Tl2TeO6 (P-31m) | DFT (r2SCAN) | V/N: 12.9 Å³ per atom
cubic perovskite BaSnO3 | an optimally tuned hybrid with spin-orbit coupling | computed band gap Eg: 3.26 eV [lab value: band gap = 3.0 eV]
sodalite-type Sr4Al6O12S | DFT (r2SCAN) | magnetic moment per atom: 0.00 μB per atom
MgZr2I6 (P-3m1, no. 164) | r2SCAN+rVV10 | mass density: 5.63 g/cm³ | ΔE vs. competing phases: 44 meV/atom | cohesive energy: 3.56 eV atom⁻¹
CsAg2F7 (C2/c) | DFT (r2SCAN) | F2 release energy: 1.29 eV per molecule | first-step weight loss due to F2 release: 2.0 %
half-Heusler ThPtSn | r2SCAN with spin-orbit coupling | spin-orbit split-off energy ΔSO (r2SCAN): 0.561 eV | r2SCAN spin splitting at the valence band maximum: 592 meV | spin splitting at the bottom of the conduction band with the r2SCAN meta-GGA: 1 meV | ΔE_valley (VBM, r2SCAN): 592 meV
LiBS2 (Pna21) | hybrid DFT (HSE06) | computed band gap Eg: 4.39 eV
KBa2Mn2Bi5 (Ama2, no. 40) | DFT (r2SCAN) | largest atomic magnetic moment: 4.35 μ_B | μ_0M_s: 0.00 T | modulus of the electron spin polarization P(EF): 3 % | energy by which FM order is favored over the best competing order: -233 meV per magnetic atom
Ba2AuO3Br (Cmcm, no. 63) | DFT (r2SCAN) | magnetic moment per atom: 0.00 μB per atom
MnCo3N (Pm-3m, no. 221) | DFT (r2SCAN) | largest atomic magnetic moment: 3.88 μ_B | μ_0M_s: 1.87 T | modulus of the electron spin polarization P(EF): 15 % | energy by which FM order is favored over the best competing order: 131 meV per magnetic atom
LaMg6Zn3 (P6/mmm, no. 191), treated as non-magnetic | DFT (r2SCAN) | mass density: 3.66 g/cm³ | cohesive energy: 1.89 eV atom⁻¹ | D(EF): 0.48 per eV per atom
Y4Ir7Ga6 (Im-3m) | DFT (PBE) | heat of formation: -0.75 eV atom⁻¹